First-principles data

## Al2ZrO5 (Cmcm, no. 63), -0.5% biaxial strain in the (001) plane
GW (G₀W₀@r2SCAN) results
computed minimum direct band gap: 7.378 eV

## zinc oxide (ZnO) (P42/mnm, no. 136)
GW (G₀W₀@PBEsol) results
computed minimum direct band gap: 2.179 eV
experiment: ZnO (P63mc): band gap 3.37 eV (300 K)

## SnZrI6 (R-3)
r2SCAN+D3(BJ) results
remark: without LO-TO splitting
top zone-centre optical mode: 162 cm-1

## alpha-Ti (P63/mmc), -1.6% uniaxial strain along [1-100]
MACE-MPA-0 (machine-learned potential) results
strain energy per atom: 0.972 meV atom⁻¹
uniaxial normal stress (compression negative): -1.120 GPa

## Ga3AlNAs3 (Pm), +1% biaxial strain in the (001) plane, other dimensions held
GFN1-xTB (tight binding) results
remark: without LO-TO splitting
top zone-centre optical mode: 363 cm-1

## Sc2Ti3N4 (P-3m1, no. 164), on the lattice of Sc2Hf3N4
BEEF-vdW results
remark: doubtful
DOS within ~0.2 eV of EF: 0.541 states/eV per atom

## In2AlP2As (I-4m2), at 3 GPa
SCAN results
computed band-gap energy: 1.48 eV

## GaAlO3 (P21/m), on the lattice of ScAlO3
MACE-MPA-0 (machine-learned potential) results
remark: without LO-TO splitting
top zone-centre optical mode: 703 cm-1

## TiMo5Si4 (P4/mmm)
DFT-LDA results
remark: doubtful: it includes the strain energy of another functional's geometry
ΔHf: -0.19 eV/atom

## Al3NP2 (P3m1, no. 156)
DFT-LDA results
remark: doubtful: it includes the strain energy of another functional's geometry
ΔHf: -0.69 eV/atom

## VTlF3 (Pm-3m)
r2SCAN meta-GGA results
total magnetic moment per atom: 0.00 μB/atom

## LiSc2TaO6 (R3), +0.75% biaxial strain in the (0001) plane
HSE06 hybrid DFT results
V/N: 11.7 Å³/atom

## Ir3S8 (R-3, no. 148)
optB88-vdW results
V/N: 17.1 Å³/atom

## Fr2MgH4 (I4/mmm, no. 139)
DFT (PBEsol) results
ΔHf: -0.23 eV/atom

## C15b Laves phase CaMgNi4
PBEsol+SOC results
DOS within ~0.2 eV of EF: 1.075 states/eV per atom

## TiCoSi (P-62m, no. 189), +2.4% uniaxial strain along [11-20]
HSE06 hybrid DFT results
V/N: 12.7 Å³/atom